First-principles data

| crystal | space group | case | functional | remark | magnetic moment [Bohr magnetons per atom] |
|---|---|---|---|---|---|
| BaFeO$_6$Sc$_2$ | R-3 | - | r2SCAN | - | 0.20 |
| Pt$_2$S$_6$V | P-3m1 | 2 GPa | rev-vdW-DF2 | - | 0.13 |
| Co$_3$Ir$_3$W$_2$ | P-6m2 | +0.75% isotropic strain within the (11-20) plane | PBEsol | - | 0.18 |
| CoPt$_7$ | Fm-3m | +2% isotropic strain within the (001) plane | PBEsol | doubtful | 0.48 |
| Fe4Co2PdNi | P4mm | -1% uniaxial strain along [110] | PBEsol | - | 1.91 |
| GdLu$_4$O$_{12}$Y$_3$ | Pm | - | PBEsol | - | 0.35 |
| GdNi2P2 | I4/mmm | -1.6% uniaxial strain along [100] | r2SCAN | - | 1.40 |
| CuO$_8$Zn$_7$ | P4/mmm | +2% isotropic strain within the (110) plane | r2SCAN+rVV10 | - | 0.06 |
| GdPd2Si2 | I4/mmm | -4.5% uniaxial strain along [001] | PBEsol+SOC | - | 1.40 |
| Cr5Ir | P4/mmm | +1.5% biaxial strain in the (001) plane | r2SCAN | doubtful | 0.44 |
| DyLi$_2$Pb | Fm-3m | - | r2SCAN | - | 1.13 |
| Br$_5$Cs$_2$Ni | P4/mmm | - | rMS-RPBEl | - | 0.00 |